{"formula": "orthorhombic KVO(PO4)", "sg": "P2_12_12_1", "xc": "r²SCAN+U", "number of 2p electrons per oxygen atom in filled states": 4.9, "oxygen 2p band centre (filled states only, valence band top at zero) [eV]": -3.96}
{"formula": "Rh5Zn2GeB2", "sg": "P4/mbm", "xc": "r2SCAN meta-GGA", "number of 4d electrons per rhodium atom in filled states": 8.4, "occupied Rh 4d band center relative to the Fermi level [eV]": -3.27, "number of 3d electrons per zinc atom in filled states": 10, "occupied Zn 3d band center relative to the Fermi level [eV]": -7.52, "number of 4s electrons per germanium atom in filled states": 1.3, "occupied Ge 4s band center relative to the Fermi level [eV]": -10.22}
{"formula": "orthorhombic thallium ytterbium iodide (TlYbI3)", "sg": "Cmcm", "xc": "r²SCAN+rVV10", "number of 5p electrons per iodine atom in filled states": 5.2, "iodine 5p band centre (filled states only, valence band top at zero) [eV]": -4.24}
{"formula": "tetragonal lanthanum yttrium antimonide (LaYSb)", "sg": "P4/nmm", "xc": "r²SCAN+rVV10", "number of 5s electrons per antimony atom in filled states": 1.5, "occupied Sb 5s band center relative to the Fermi level [eV]": -9.51, "number of 5p electrons per antimony atom in filled states": 3.7, "occupied Sb 5p band center relative to the Fermi level [eV]": -2.82}
{"formula": "K2Al(IO3)6", "sg": "R-3", "xc": "r2SCAN meta-GGA", "number of 2p electrons per oxygen atom in filled states": 4.9, "occupied O 2p band center relative to the Fermi level [eV]": -2.31}
{"formula": "orthorhombic Y3Ga2Al intermetallic", "sg": "Pnma", "xc": "r2SCAN meta-GGA", "number of 3p electrons per aluminum atom in filled states": 2.2, "occupied Al 3p band center relative to the Fermi level [eV]": -2.67}
{"formula": "rhombohedral Be2(BO3)Br", "sg": "R-3c", "xc": "r2SCAN meta-GGA", "number of 2p electrons per boron atom in filled states": 1.0, "boron 2p band centre (filled states only, valence band top at zero) [eV]": -6.35, "number of 2p electrons per oxygen atom in filled states": 5.0, "oxygen 2p band centre (filled states only, valence band top at zero) [eV]": -5.10, "number of 4p electrons per bromine atom in filled states": 5.4, "bromine 4p band centre (filled states only, valence band top at zero) [eV]": -0.88}
{"formula": "orthorhombic Tm2Ni2In intermetallic", "sg": "Cmmm", "xc": "r2SCAN meta-GGA", "number of 5d electrons per thulium atom in filled states": 2.2, "occupied Tm 5d band center relative to the Fermi level [eV]": -2.40, "number of 3d electrons per nickel atom in filled states": 8.9, "occupied Ni 3d band center relative to the Fermi level [eV]": -1.97, "number of 5s electrons per indium atom in filled states": 1.2, "occupied In 5s band center relative to the Fermi level [eV]": -5.82}
{"formula": "orthorhombic ordered Ba0.375Ca0.625", "sg": "Cmmm", "xc": "r2SCAN meta-GGA", "number of 5p electrons per barium atom in filled states": 6.0, "occupied Ba 5p band center relative to the Fermi level [eV]": -14.48}
{"formula": "Sc3CuGa5", "sg": "P-62m", "xc": "r2SCAN meta-GGA", "number of 3d electrons per scandium atom in filled states": 1.9, "occupied Sc 3d band center relative to the Fermi level [eV]": -2.06, "number of 3d electrons per copper atom in filled states": 9.7, "occupied Cu 3d band center relative to the Fermi level [eV]": -4.02, "number of 4s electrons per gallium atom in filled states": 1.1, "occupied Ga 4s band center relative to the Fermi level [eV]": -7.21}
{"formula": "monoclinic Mn(N2H5)Cl3·2H2O", "sg": "P2_1/c", "xc": "r²SCAN+U+rVV10", "number of 2p electrons per nitrogen atom in filled states": 3.8, "nitrogen 2p band centre (filled states only, valence band top at zero) [eV]": -7.36, "number of 1s electrons per hydrogen atom in filled states": 0.4, "hydrogen 1s band centre (filled states only, valence band top at zero) [eV]": -7.76, "number of 3d electrons per manganese atom in filled states": 5.2, "manganese 3d band centre (filled states only, valence band top at zero) [eV]": -2.20}
{"formula": "monoclinic Ca2Mg3Ni2 intermetallic", "sg": "C2/m", "xc": "r2SCAN meta-GGA", "number of 3d electrons per nickel atom in filled states": 9.2, "occupied Ni 3d band center relative to the Fermi level [eV]": -1.34}
{"formula": "hexagonal Y3Mg3Ag2Au intermetallic", "sg": "P-62m", "xc": "r2SCAN meta-GGA", "number of 4d electrons per yttrium atom in filled states": 2.3, "occupied Y 4d band center relative to the Fermi level [eV]": -1.65, "number of 4d electrons per silver atom in filled states": 9.7, "occupied Ag 4d band center relative to the Fermi level [eV]": -5.31, "number of 5d electrons per gold atom in filled states": 9.7, "occupied Au 5d band center relative to the Fermi level [eV]": -5.18}
{"formula": "monoclinic La2AuIn2 intermetallic", "sg": "C2/m", "xc": "r2SCAN meta-GGA", "number of 5s electrons per indium atom in filled states": 1.2, "occupied In 5s band center relative to the Fermi level [eV]": -5.41, "number of 5p electrons per indium atom in filled states": 2.3, "occupied In 5p band center relative to the Fermi level [eV]": -1.67}
{"formula": "orthorhombic lanthanum zinc gallium germanide (LaZn2GaGe)", "sg": "Imm2", "xc": "r2SCAN meta-GGA", "number of 4s electrons per gallium atom in filled states": 1.3, "occupied Ga 4s band center relative to the Fermi level [eV]": -6.83, "number of 4p electrons per gallium atom in filled states": 2.5, "occupied Ga 4p band center relative to the Fermi level [eV]": -3.66, "number of 4s electrons per germanium atom in filled states": 1.4, "occupied Ge 4s band center relative to the Fermi level [eV]": -9.09}
{"formula": "monoclinic thallium mercury manganese chloride (Tl2HgMnCl6)", "sg": "C2/m", "xc": "r²SCAN+U+rVV10", "number of 6s electrons per thallium atom in filled states": 2.0, "thallium 6s band centre (filled states only, valence band top at zero) [eV]": -3.49, "number of 6p electrons per thallium atom in filled states": 0.7, "number of 5d electrons per mercury atom in filled states": 10, "mercury 5d band centre (filled states only, valence band top at zero) [eV]": -6.13, "number of 3d electrons per manganese atom in filled states": 5.2}